compound	space group	system	experiment	theory	remark	result
B4 Mo1 Si1	Immm, no. 71	-	-	PET-OMat-S (machine-learned potential)	-	shear modulus (Hill average) 173.1 GPa; Young's modulus (Hill average) 415.5 GPa; Poisson's ratio (Hill average) 0.200; longitudinal speed of sound in a polycrystal 9.314 km/s; transverse speed of sound in a polycrystal 5.703 km/s; elastic Debye temperature 911.5 K
Ge3 Pb2 Sn7	P3m1, no. 156	-	-	DFT (r2SCAN)	-	density of states within about 0.4 eV of the Fermi level 0.121 states/eV per atom; highest zone-centre vibration of the computed cell 239.0 cm⁻¹
P	R-3m, no. 166	at 2 GPa	-	rVV10	-	lowest optical phonon at the zone centre (negative if imaginary) 42.02 cm⁻¹
MgTe	F-43m	+1% uniaxial strain along [110]	-	DFT (r2SCAN)	-	lowest optical phonon at the zone centre (negative if imaginary) 236.2 cm⁻¹; mean lattice thermal conductivity at 300 K 19.42 W/(m K); mean lattice thermal conductivity at 300 K with a single isotope of each element 20.66 W/(m K)
Al3 Co1 Sc3 Sn2	P-62m, no. 189	-	-	GAM	-	volume 18.6 Å³/atom
Br1 H1 I1 Li1	Cm, no. 8	-	-	DFT (r2SCAN)	-	highest zone-centre vibration of the computed cell 2099 cm⁻¹
Cu3 Ir6 Mg2 Zn1	Cmm2, no. 35	-	-	PET-OMAD-S (machine-learned potential)	-	volume 13.9 Å³/atom
Al4 N3 P1	P-43m, no. 215	at 12 GPa	-	DFT (r2SCAN)	without LO-TO splitting	top optical phonon 639 cm-1
CdHg3Se2STe	Cm	-	-	hybrid DFT (HSE06)	-	computed band gap 0.26 eV
Ba1 Bi1 O6 Sb1	P312, no. 149	-	-	DFT-PBEsol	-	elastic constant C33 90.37 GPa; elastic constant C44 31.61 GPa; Poisson's ratio (Hill average) 0.314; longitudinal speed of sound in a polycrystal 4.543 km/s; transverse speed of sound in a polycrystal 2.367 km/s; elastic Debye temperature 309.6 K
B20 PtAl	P213, no. 198	ε_biax = -0.8% in the (111) plane	-	CHGNet 0.3.0 (machine-learned potential)	without LO-TO splitting	top optical phonon 279 cm-1
Ru2 Sc3 Si1	P4/mmm, no. 123	lattice parameters set to Sc3Ru2Ga values	-	r²SCAN+D3(BJ)	-	density of states within about 0.2 eV of the Fermi level 0.379 states/eV per atom
Al1 Au2 Sr1	R-3m, no. 166	-	-	DFT-PBEsol	doubtful	Drude plasma energy (along c) 3.071 eV; resistivity times mean free path, ρλ (along c) 36.83 10⁻¹⁶ Ω m²
PtS	P42/m	+0.75% biaxial strain in the (001) plane	unstrained PtS (P42/mmc): optical gap 0.8 eV (298 K)	GFN1-xTB (tight binding)	-	computed smallest direct gap 0.474 eV
Nb5 W2	R-3m, no. 166	-	-	BEEF-vdW	-	density of states within about 0.2 eV of the Fermi level 1.104 states/eV per atom
Sr3Ca3CoCu2Al3	Cm	at 0.5 GPa	-	DFT (r2SCAN)	-	lowest optical phonon at the zone centre (negative if imaginary) 72.00 cm⁻¹